When Sn2HgSeTe2 (space group P-3m1, no. 164) is calculated with PET-MAD-S 1.6 (machine-learned potential), the mean atomic volume is 29 Å³/atom. We ran LDA on ordered Ta0.75Nb0.25C (space group Pmm2, no. 25) (uniaxial [001] strain of +1%) and found that its mean atomic volume is 11 Å³/atom. When ordered Ti0.5Zr0.5C (space group P4/mmm, no. 123) is calculated with r²SCAN, the formation energy is -1.0 eV/atom. We ran RPBE on TaWGe2Si2 (space group C2) (remark: doubtful: it includes the strain energy of another functional's geometry) and found that its formation energy is -0.1 eV/atom. We ran r²SCAN on VWSi4 (space group C2/m, no. 12) (uniaxial [010] strain of +1%) and found that its mean atomic volume is 13 Å³/atom. We ran r²SCAN on Ga2Al2SnO8 (space group C2/m, no. 12) (-1% (100) biaxial strain) and found that its conduction-band effective mass is 0.34 m₀. When Cu4Mn4PAs3 (space group Amm2, no. 38) is calculated with AM05 (remark: not the ground state; doubtful: it includes the strain energy of another functional's geometry), the formation energy is 0.0 eV/atom. When Ta6CN5 (space group P2/m, no. 10) is calculated with r²SCAN, the average DOS within approximately ±0.4 eV of the Fermi level is 0.352 states/eV per atom.